Calculated properties

formula & symmetry & system & theory & remark & theoretical bandgap energy [eV] & experiment \\
\hline
Co$_{4}$Al$_{3}$Si & P4/mmm & at 5 GPa & HSE06 hybrid DFT & - & 0.00 & - \\
K2Fe2AlGaH12 & C2 & -1.5% biaxial strain in the (001) plane & r2SCANh & - & 2.89 & - \\
BaSrHfS$_{4}$ & Cmcm & - & GLLB-SC & - & 1.90 & - \\
Y$_{2}$C$_{3}$N$_{6}$ & R-3c & +3.6% biaxial strain in the (0001) plane & vdW-DF & - & 3.95 & - \\
rock-salt CdS & Fm-3m & +1.2% biaxial strain in the (111) plane & LDA (VWN) & - & 0.00 & unstrained CdS (wurtzite, P63mc): band gap = 2.42 eV (at Γ) \\
ordered Mg$_{0.5}$Zn$_{0.5}$Te & Pmn2$_{1}$ & +2% uniaxial strain along [100] & LAK & - & 2.43 & - \\
Y$_{2}$Au$_{4}$In$_{3}$ & P-3m1 & - & BLYP & - & 0.00 & - \\
P & R-3m & +2.4% uniaxial strain along [0001], other dimensions held & PBE0 & - & 4.48 & unstrained P (bulk phosphorene (black phosphorus)): band gap = 0.3 eV (298 K, bulk) \\
ScIr$_{2}$In & Fm-3m & - & LDA (VWN) & - & 0.00 & - \\
CoPtGeSi & Pmc2$_{1}$ & - & HSE06 hybrid DFT & - & 0.00 & - \\
C$_{28}$H$_{24}$N$_{2}$O$_{4}$S$_{4}$ & P-1 & at 1 GPa & HLE16 & - & 1.05 & - \\
SO$_{3}$ (sulphur trioxide) & P2$_{1}$/c & -2% uniaxial strain along [001] & GLLB-SC & - & 8.80 & - \\
Mo5Rh3Ni2 & Cm & at 10 GPa & HSE12s & - & 0.00 & - \\
Cu$_{3}$SbS$_{4}$ & Amm2 & Imm2 order & GGA-PBEsol & doubtful: a label or description may not fit the structure that was computed & 0.00 & Cu3SbS4 (famatinite, I-42m): band gap = 0.74 eV (298 K) \\
POBr$_{3}$ (phosphorus oxybromide) & Pmn2$_{1}$ & - & HSE06+D3 & - & 4.82 & - \\
BeHg3Te5Zn & Pm & (001) plane strained biaxially by -1% & PBE0 & - & 1.39 & - \\